Computed values

## SnPt$_{2}$S$_{2}$Se$_{4}$ [C2/m, monoclinic], neutral antisite Sn on the Pt sublattice ($\mathrm{Sn_{Pt}}$), 27-atom simulation cell, with respect to the elemental phases
r2SCAN+rVV10 results
formation enthalpy: 0.00 eV

## YTlGeBr$_{6}$ [P312, trigonal], (11-20) slab, slab thickness = 3.6 Å
HSE06 results
remark: doubtful: the cell's symmetry or starting geometry may have kept it from a lower structure
calculated E$_{g}$^dir: 3.644 eV

## D019 Ti$_{3}$Sn [P6$_{3}$/mmc, hexagonal], Sn-site Ta ($\mathrm{Ta_{Sn}}$), 1/6 substitution
HSE06 results
density of states N(E) averaged over approximately E$_{F}$ ± 0.4 eV: 0.713 states/eV per atom

## Ca$_{3}$Ag$_{2}$ [P4/mbm, tetragonal]
vdW-DF-cx results
density of states N(E) averaged over approximately E$_{F}$ ± 0.2 eV: 0.757 states/eV per atom